amorphous In-Zn-O with In:Zn = 1:3, Zn atom (neighbours O at 1.92, 1.96, 1.99 and 2.04 Å; nearest metal Zn at 2.62 Å; 2.15 Å from the defect) at an O vacancy (charge +1; the missing O was bonded to 1 In and 3 Zn; nearest metals In at 1.9 Å, Zn at 2.2 Å, Zn at 2.5 Å, Zn at 2.5 Å and In at 3.3 Å) by HSE06 on r2SCAN geometries (remark: not checked against measurements; a learned potential made the glass; it may ionize in a larger cell; the isotropic part lacks core polarization; this form is never the stable one in HSE06) -> ⁶⁷Zn isotropic hf coupling 14.3 MHz, smallest-magnitude principal value of the ⁶⁷Zn hyperfine tensor 11.4 MHz, intermediate-magnitude ⁶⁷Zn A-tensor principal component 14.4 MHz, ⁶⁷Zn HFC tensor principal value of greatest magnitude 17.2 MHz
low-density amorphous structure of InGaZnO4 at 5.24 grams per cubic centimetre, Zn atom (neighbours O at 1.96, 1.98 and 1.98 Å; nearest metal Zn at 2.94 Å; 1.77 Å from the defect) at an O vacancy (charge +1; the missing O was bonded to 2 Ga and 1 Zn; nearest metals Zn at 1.8 Å, Ga at 1.8 Å, Ga at 2.8 Å, Ga at 3.7 Å and In at 3.9 Å) by HSE06 on r2SCAN geometries (remark: not checked against measurements; a learned potential made the glass; the isotropic part lacks core polarization; this form is never the stable one in HSE06) -> ⁶⁷Zn isotropic hf coupling 92.0 MHz, smallest-magnitude principal value of the ⁶⁷Zn hyperfine tensor 86.0 MHz, intermediate-magnitude ⁶⁷Zn A-tensor principal component 89.0 MHz, ⁶⁷Zn HFC tensor principal value of greatest magnitude 102 MHz
amorphous In-Ga-Zn oxide (In:Ga:Zn = 3:1:2), Zn atom (neighbours O at 1.97, 1.99, 2.00 and 2.25 Å; H at 1.75 Å; nearest metal Zn at 2.89 Å; 1.75 Å from the defect) at interstitial H (charge 0; as H on metal; nearest metals Zn at 1.7 Å, Zn at 1.9 Å, In at 2.7 Å, Ga at 3.1 Å and In at 3.3 Å) by LAK on r2SCAN geometries (remark: a learned potential made the glass; the structure isn't a minimum in HSE06; the isotropic part lacks core polarization; this form is never the stable one in HSE06) -> ⁶⁷Zn isotropic hf coupling -16.7 MHz, smallest-magnitude principal value of the ⁶⁷Zn hyperfine tensor -1.4 MHz, intermediate-magnitude ⁶⁷Zn A-tensor principal component -18.9 MHz, ⁶⁷Zn HFC tensor principal value of greatest magnitude -29.8 MHz
amorphous In-Ga-Zn-O (In:Ga:Zn = 2:2:1), Zn atom (neighbours O at 1.94, 1.97, 1.98 and 2.00 Å; nearest metal Zn at 2.94 Å; 2.9 Å from the defect) at interstitial H (charge 0; as H on metal; nearest metals Zn at 2.0 Å, Zn at 2.1 Å, Ga at 2.8 Å, Zn at 2.9 Å and Ga at 3.0 Å) by DFT-r2SCAN (remark: a learned potential made the glass; the isotropic part lacks core polarization; this form is never the stable one in HSE06) -> ⁶⁷Zn isotropic hf coupling -4.4 MHz, smallest-magnitude principal value of the ⁶⁷Zn hyperfine tensor -4.2 MHz, intermediate-magnitude ⁶⁷Zn A-tensor principal component -4.4 MHz, ⁶⁷Zn HFC tensor principal value of greatest magnitude -4.5 MHz